Simulation summary

When the (0001) surface of RbTmS2 (R-3m) (ending in half a plane of Rb over S, from the bulk band edges) is calculated with HSE06 (remark: The ionisation energy lies outside the usual range, so it may be wrong; 4f levels left out), the electron affinity χ is -1.22 eV.

We ran r2SCAN with HSE06 band edges on interstitial Ta in sulvanite-type Cu3TaS4 (P-43m) and found that its (3+/2+) thermodynamic transition level above the valence band edge is 0.23 eV, its (3+/2+) thermodynamic transition level below the conduction band edge is 2.69 eV, its (2+/1+) thermodynamic transition level above the valence band edge is 0.89 eV, its (2+/1+) thermodynamic transition level below the conduction band edge is 2.03 eV, its (1+/0) thermodynamic transition level above the valence band edge is 2.06 eV and its donor ionization energy (1+/0) is 0.86 eV.